Calculated properties

Task: estimate the r²SCAN+rVV10 result for the reaction Hf-O + HF → Hf-F + H-O of one molecule with one Hf-O bond in a-Hf2Si2O5N2 (no molecule present yet, one scissile bond of 2.02 Å chosen for a low-energy TS, Hf to be attacked linked to 6 O, leaving-group O linked to 2 Hf at 104° to that bond) (remark: a learned potential made the glass).
Answer: Bader charge of the attacked Hf 2.64 e and Bader charge of the leaving O -1.22 e

Task: estimate the DFT (r2SCAN) result for Ba-substituted m-phase HfO2 (P21/c) with a Ba cation fraction of 3.12% and a compensating O-vacancy fraction of 1.56% (on a (111) polar-phase template at 0% epitaxial strain, in its own energetically favored orientation, one Hf31BaO63 quasirandom configuration) (remark: not checked against measurements; the monoclinic phase is strongly distorted).
Answer: shortest edge of the pseudocubic cell 5.083 Å, middle edge of the pseudocubic cell 5.173 Å and longest edge of the pseudocubic cell 5.436 Å

Task: estimate the ωB97M-V//r²SCAN+rVV10 result for the etch step (*Si)SiF3 + H2O(g) → *SiH + SiF3(OH)(g) (H2O breaking the last Si-Si back bond; once the site has reacted with 2 HF) on Si(111), with one H on each top Si atom (1.15 nm² cell) (remark: r2SCAN+rVV10 missed its lab check on barriers; a lower path may exist).
Answer: activation barrier (from the adsorbed state) 1.75 eV, transition-state energy (relative to the separated reactants) 1.53 eV and reverse barrier (from the adsorbed products) 3.28 eV

Task: estimate the LAK + defect scattering theory result for F(Si) in tetragonal moly disilicide (space group I4/mmm) (remark: not checked against measurements; only the initial slope, as a whole at.% may add far less; may not be converged with the cell's size).
Answer: residual resistivity in the dilute limit (averaged over directions) 357 μΩ cm per at.%

Q: What does r²SCAN + T-matrix and Boltzmann transport give for Pb(Si) in 4H-carborundum (4H phase, 1×10²⁰ cm⁻³ neutral defects on Si h sites) (remark: this method missed its lab check)?
A: The mean phonon-defect scattering rate from the force-constant change alone (2 THz) is 0.032 ns⁻¹, the mean phonon-defect scattering rate from the force-constant change alone (3 THz) is 0.20 ns⁻¹, the mean phonon-defect scattering rate from the force-constant change alone (4 THz) is 0.88 ns⁻¹, the mean phonon-defect scattering rate from the force-constant change alone (6 THz) is 12 ns⁻¹, the mean phonon-defect scattering rate from the force-constant change alone (8 THz) is 93 ns⁻¹ and the mean phonon-defect scattering rate from the force-constant change alone (12 THz) is 35 ns⁻¹.

Task: estimate the r²SCAN+rVV10 result for a free-standing (-101) film of 8 cation layers cut from monoclinic (P21/c) Hf0.5Zr0.5O2 (Hf and Zr in alternate planes, with 1 NH3 taken up on each face per 35 Å² cell) (remark: not checked against measurements; sensitive to the arrangement of H; the k-mesh can miss a band edge).
Answer: electron affinity (from the bulk band edge, mean of both faces) 0.22 eV

Q: What does r²SCAN+rVV10 give for wurtzite ZnO with 50% Mg on the cation sublattice ((0001) epitaxial film, -2% biaxial strain, alloy modeled by one Zn24Mg24O48 SQS, polarization reversal of 48 formula units along the lowest path found without constraints) (remark: not checked against measurements)?
A: The switching barrier is 65.5 meV per formula unit.

Q: What does r²SCAN+rVV10 give for the reaction OH* + Hacac → acac* + H2O (Hacac = acetylacetone (enol)) on OH-terminated a-WO3 (4.1 OH/nm²) as a model for tungsten native oxide (surface cell area 1.46 nm²) (remark: one patch of a glass that a learned potential made; other bonds change too)?
A: The length of the new W-O bond in the product is 2.01 Å.